DFT results

crystal	symmetry	method	formation energy [eV per atom]
tetragonal K1 La1 O4 Tc1	P4/nmm, No. 129	r2SCAN	-2.46
trigonal Mo1 Te4 W1	P-3m1, No. 164	r²SCAN+D4	-0.20
tetragonal Cu3 Fe1 Sb2	I-42d, No. 122	r2SCAN	0.20
orthorhombic H7 Ir1 K2	Imm2, No. 44	r2SCAN	-0.41